r²SCAN gives a neutral missing Cr atom (Va_Cr) in GaCr2V2Se8 [Imm2, No. 44] (26 atoms/cell) an average DOS within approximately ±0.4 eV of the Fermi level of 0.255 states/eV per atom, a spin polarization near the Fermi level of 78.11 %, a total magnetization of the cell of 12 Bohr magnetons and a maximum local spin moment of 2.998 Bohr magnetons.